Calculated properties

DFT (r2SCAN) run on RbSrCl2Br (P4/mbm), (101) surface, 7.0 Å film (remark: doubtful: the cells may differ in a second way, such as a distortion that only some of them made, so their differences needn't come from the stated change) finished: calculated band gap = 4.99 eV
DFT (PBEsol) run on La2Ni4AgP3 (P-4m2), neutral La vacancy, 30-atom cell, from the pure elements finished: formation energy = 4.45 eV
r²SCAN+D3(BJ) run on AgNCS (P21/m) finished: shear modulus (Hill average) = 4.58 GPa, Young's modulus (Hill average) = 13.19 GPa, Poisson's ratio (Hill average) = 0.440
MS-PBEl run on In6PSb5 (C2), (100) surface, 20.4 Å film finished: ionization energy = 4.53 eV
hybrid DFT (HSE06) run on Pb3CdTe4 (R-3m), (11-20) surface, 6.7 Å film finished: surface energy = 0.34 J/m²
PET-OMat-S (machine-learned potential) run on La6In2N (Fm-3m) finished: bulk modulus = 40 GPa
DFT (PBEsol) run on BaCaSn (Pnma), (010) surface, 7.9 Å film finished: surface energy = 0.72 J/m²
hybrid DFT (HSE06) run on Cu2In2TeSeS2 (P1) (remark: doubtful) finished: hole mass (harmonic mean over directions) = 0.258 m_e
DFT (PBEsol) run on Sc6Sn2O, film with its surfaces parallel to the (0001) planes, about 10 Å thick (on the ordered crystal's own axes), with Ga for the outermost Sc finished: mean distance to the nearest neighbour = 2.466 Å, height between the outermost atoms = 8.076 Å, distance from a replaced site to the nearest atom of the rest of the film = 2.720 Å
DFT (PBEsol) run on Ba2Pd4Sn3Bi (P-4m2), Mg replacing Sn (4-fold site), 1 in 9 finished: substitution energy = 0.24 eV
HSE06+D3(BJ) run on Bi2Sb2S3 (R-3m), neutral Bi on the Sb site, 28-atom cell, from the pure elements (remark: doubtful: it includes the strain energy of another functional's geometry) finished: formation energy = -0.06 eV
DFT (PBEsol) run on Co4PdNi (Amm2), (010) surface, 6.4 Å film finished: mean distance to the nearest neighbour = 2.367 Å, distance between the film's outermost nuclei = 5.381 Å, shortest distance between two atoms = 2.294 Å
DFT (r2SCAN) run on Ru6Co6Cu3Ni (Fmm2) (remark: doubtful) finished: volume = 12.2 Å³ per atom
r²SCAN-L run on Au12Ge (Im-3), Cu replacing Au, 8.33% Cu finished: density of states within about 0.4 eV of the Fermi level = 0.327 states/eV per atom
hybrid DFT (HSE06) run on Hf2MoSi2 (P4/mbm) finished: formation energy = -0.84 eV per atom
r²SCAN+D3(BJ) run on BaGaBO3F2 (P63/m), Na substituting for Ba, 1 in 6 finished: calculated widest gap near the Fermi level = 5.937 eV, calculated gap between filled and empty levels = 0.000 eV